Task: estimate the PBEsol with ACBN0's U's result for β′-molybdenum trioxide.
Answer: site-averaged ACBN0 Hubbard correction U for the p manifold of the anion with the highest electronegativity 7.9 eV